First-principles data

SrPb$_2$SnTe$_4$ [#10]
functional: HSE06 hybrid DFT
remark: doubtful
electron effective mass: 0.14 electron masses

HgZn$_5$S$_5$Se [#156]
functional: r2SCAN meta-GGA
calculated band gap: 1.25 eV

CoCuIn$_3$ [#156], (11$\bar{2}$0) biaxial strain, ε = +3%
functional: SCAN
density of states within about 0.2 eV of the Fermi level: 0.359 states/eV per atom

ZrNb2 [Cmcm]
functional: r2SCAN meta-GGA
volume: 19.7 Å³ per atom

Cs$_3$Au$_2$Cl [#123]
functional: r2SCAN meta-GGA
highest zone-centre vibration of the computed cell: 120.6 cm⁻¹

Mn6GaSn2Si3 [Cmmm]
functional: PBEsol+DMFT
largest lasting moment of a d shell in the paramagnet: 1.463 μB
largest instantaneous moment of a d shell: 2.342 μB
mass enhancement of the quasiparticles: 2.792

ZrTaMo2 [Fm-3m], on the lattice of ZrTaNb2
functional: GGA-PBEsol
density of states within about 0.2 eV of the Fermi level: 1.303 states/eV per atom
mean Fermi velocity: 4.876 10⁵ m/s

NbWRu₆Si₄ [I4/mmm]
functional: optPBE-vdW
calculated band gap: 0.00 eV

TaNb$_2$Au$_6$Ga$_3$ [#65]
functional: r2SCAN meta-GGA
density of states within about 0.4 eV of the Fermi level: 0.479 states/eV per atom
highest zone-centre vibration of the computed cell: 196.2 cm⁻¹
energy of mixing from NbAu2Ga and TaAu2Ga in the P4/mmm structure: -0.761 meV/atom

Ta$_2$GaB [#194]
functional: SCAN
volume: 14.6 Å³ per atom

CdGa$_2$SnO$_6$ [#164]
functional: rVV10
lowest optical phonon at the zone centre (negative if imaginary): 54.67 cm⁻¹

MgHf$_2$Ir$_3$ [#123]
functional: GGA-PBEsol
density of states within about 0.2 eV of the Fermi level: 0.472 states/eV per atom
Drude plasma energy (mean over directions): 4.917 eV
Drude plasma energy (in the basal plane): 3.641 eV
Drude plasma energy (along c): 6.784 eV
resistivity times mean free path, ρλ (mean over directions): 12.07 10⁻¹⁶ Ω m²
resistivity times mean free path, ρλ (in the basal plane): 20.25 10⁻¹⁶ Ω m²